r2SCAN+rVV10//rev-vdW-DF2 predicts that atomic O on Me-amd-precovered (3.1 nm⁻²) Ru(0001) (1.59 nm² cell, Me-amd: N,N'-dimethylacetamidinate) (remark: the same calculation in rev-vdW-DF2 missed its lab check on clean surfaces; the clean surface's cell may differ in width) has a change in adsorption energy from the clean surface (positive if weaker) of 0.07 eV.
r2SCAN+rVV10 predicts that the band of the Si-O stretch of O bonded to Ru and Si (mixed with the Si-O stretch of OH bonded to Si; one mode per cell) at the reacting site before the step O-H* + O-Ru(EtCp)* → (O)2Ru* + EtCpH (earlier: Ru(EtCp)(dmpd) binds at O-H and loses dmpd as Hdmpd; dmpd = 2,4-dimethylpentadienyl) on amorphous SiO2 with 4.1 OH per nm² (1.5 nm² cell) (remark: one small patch, and a learned potential made the glass) has a mean length of the stretching bonds of 1.588 Å, a Cartesian force constant between the bond's two atoms (along the bond) of 31.8 eV/Å² and a share of the named motion in the band of 64 %.
r2SCAN with HSE06 band edges gives the point defect Pb_Al in ordered Ga₀.₁₂₅Al₀.₈₇₅N (Cm) (an ordered alloy, on the 2a site with 4 N neighbours at a mean 1.90 Å, in the growth that favours it most, with chemical potentials relative to the elements of 0 eV for Pb and -2.23 eV for Al) (remark: not checked against measurements) a formation energy with Fermi level at valence band top (charge +1) of 1.57 eV, a formation energy with Fermi level at valence band top (charge 0) of 4.89 eV, a formation energy with Fermi level at valence band top (charge -1) of 8.53 eV, a formation energy with Fermi level at valence band top (charge -2) of 14.36 eV and a formation energy with Fermi level in mid gap of 4.18 eV.
rev-vdW-DF2 gives the elementary step NH₃* → NH₂* + H* on the Si termination of TaSi₂(101̄2) at 7.9 nm⁻² N precoverage (1.53 nm² cell) (remark: this method missed its lab check on clean surfaces' barriers; the barrier may be too high, as the path starts above the reactants' lowest state; the surface itself rearranges; the layer rearranges into a higher form than its reference, and a lower one may exist; the search may have missed a lower arrangement of the layer; may include a further rebuilding of the surface; any barrier to entering the layer is left out) an energy of the transition state relative to the gas-phase reactant of -0.17 eV.